Calculated properties

Compound	Method	Remark	Result
non-crystalline SiO2-BaO (37 mol% BaO, balance SiO2)	r2SCAN+rVV10	a learned potential made the glass; this method failed its lab check; its conductivities tend to be low	k_AF (T = 100 K) 0.305 W/mK; k_AF (T = 150 K) 0.386 W/mK; k_AF (T = 200 K) 0.443 W/mK; k_AF (T = 250 K) 0.484 W/mK; k_AF (T = 400 K) 0.561 W/mK; k_AF (T = 500 K) 0.590 W/mK
amorphous Sn75Al17In8 oxide	r2SCAN+rVV10	a learned potential made the glass; this method failed its lab check; its conductivities tend to be low	k_AF (T = 600 K) 0.926 W/mK